hexagonal BN, O–O defect pair (O_{N}–O_{N}), at the measured lattice, charge -1, spin 1/2, about C1 symmetry, nucleus: B with 1 O at 1.40 Å and 2 N at 1.46 to 1.50 Å, 2.14 Å from the atom with the most spin
functional: DD-PBE0 on HSE06 geometries
isotropic hyperfine parameter a for ¹¹B: 4.88 MHz
axial part b of the boron-11 hyperfine tensor (where A∥ = a + 2b): 6.80 MHz
C_Q(¹¹B): 3.34 MHz
site spin magnetisation (Voronoi-cell integration): 0.110 electrons